DFT results

Ag2Al5 (C2/m) / DFT (PBEsol) / mass density 5.124 g cm⁻³ / mean NN distance 2.783 Å / cell parameter a 5.029 Å / length of lattice vector b 2.887 Å / cell length c 15.74 Å / β (conventional cell) 96.00 °
BaCeGe2 (Cmcm) / r2SCAN meta-GGA / net magnetic moment μ 0.44 μB per atom
Ni2Si2TiW (P21/m), at 5 GPa / DFT-LDA / DOS near E_F (about ±0.4 eV) 0.618 states/eV per atom
HgSeTeZn (C2), P1 atomic arrangement with 50% mixed pairs / DFT (PBEsol) / energy per atom referenced to the Cc atomic arrangement 15.67 meV per atom
O8Pd4Sr (R-3m), biaxially strained by +3% in the (0001) plane / r2SCAN meta-GGA / mean biaxial stress (tension positive) 6.187 GPa
Ag2LiSb2Yb (P-3m1), biaxially strained by +1.5% in the (0001) plane / r2SCAN meta-GGA / theoretical energy band gap 0.00 eV
MoPd2Ti3 (P-3m1), at 16 GPa / MS2 / theoretical energy band gap 0.00 eV
CoCuW (I4mm), fixed WRuCu cell / r2SCAN meta-GGA / DOS near E_F (about ±0.2 eV) 0.670 states/eV per atom / average band velocity magnitude at E_F 1.542 10⁵ m/s
AcBa2I2LaO4 (Amm2) / B3LYP / theoretical energy band gap 5.05 eV
LaO6PtSb (P312), biaxially strained by -0.8% in the (10-10) plane / DFT (PBEsol) / E_strain 1.066 meV per atom / mean biaxial stress (tension positive) -1.513 GPa
SrTaBr7 (P21/m) / DFT-LDA (remark: doubtful: it includes the strain energy of another functional's geometry) / ΔE_f -1.63 eV per atom
CdHg2Te3 (F222) / HSE06 hybrid DFT (remark: doubtful: it includes the strain energy of another functional's geometry) / ΔE_f -0.07 eV per atom
Bi2O6Ra (P-31m) / LAK / ΔE_f -1.51 eV per atom
Hf2La2O9Si (C2/m), fixed La2Ti2SiO9 cell / HSE06 hybrid DFT / theoretical E_g (direct) 5.592 eV
CsMnOsO6 (P-31m) / CHGNet 0.3.0 (machine-learned potential) / max. Γ phonon freq. (computed cell) 633.8 cm⁻¹ / energy per atom referenced to the P312 atomic arrangement 191.4 meV per atom
Pd2Ga (C2/m) / HSE06 hybrid DFT / frequency of the lowest Γ-point optical mode (negative values denote imaginary frequencies) 58.70 cm⁻¹